Computed values

crystal  space group  theory  minimum Al–neighbor distance d_min [Å]
Al3S4  No. 12  r2SCAN  2.334
Mg2Al  P21/m  r2SCAN  2.754